According to r2SCAN+rVV10, phosphorus tetroxide(20-1) surface [#15] has an E_surf of 0.21 J/m^2.
At the r2SCAN level, strontium iodide(021) surface [#61] shows an E_surf of 0.20 J/m^2.
According to r2SCAN, the (001) surface of Na2BaTa2O7 [I4/mmm] has an E_surf of 0.49 J/m^2.
According to r2SCAN, the (031) face of La3Ge5 (lanthanum germanide) [#43] has an E_surf of 0.81 J/m^2.
According to r2SCAN, the (51-2) surface of Cu9Au5 [C2/m] has an E_surf of 1.22 J/m^2.
At the r2SCAN level, the (100) surface of KBi4Cu3W8O32 [P-1] shows an E_surf of 0.34 J/m^2.
According to r2SCAN, the (121) surface of ZrTi2Ge [P42/n] has an E_surf of 1.89 J/m^2.
According to r2SCAN, the (001) face of Fe2Pt3Al intermetallic [#123] has an E_surf of 2.11 J/m^2.
According to r2SCAN, the (010) face of Sc7V8MoO32 (scandium vanadium molybdenum oxide) [#5] has an E_surf of 0.52 J/m^2.
According to r2SCAN+rVV10, the (103) face of Hf4AlP (hafnium aluminum phosphide) [#97] has an E_surf of 2.54 J/m^2.
At the r2SCAN+U level, the (2-1-13) face of FePdF6 (iron palladium fluoride) [#148] shows an E_surf of 0.65 J/m^2.
According to r2SCAN, the (11-20) face of ScFeGe (scandium iron germanide) [#189] has an E_surf of 1.63 J/m^2.
According to r2SCAN+rVV10, Bi1 Sb1 Si1 Zn1(11-26) surface [#160] has an E_surf of 0.49 J/m^2.
At the r2SCAN+rVV10 level, Ti3GeC2 MAX phase(10-10) surface shows an E_surf of 2.29 J/m^2.
At the r2SCAN+rVV10 level, the (010) surface of BaZnP2O7 [P-1] shows an E_surf of 0.52 J/m^2.
According to r2SCAN, the (001) face of Pr5Si3 (praseodymium silicide) [#140] has an E_surf of 0.88 J/m^2.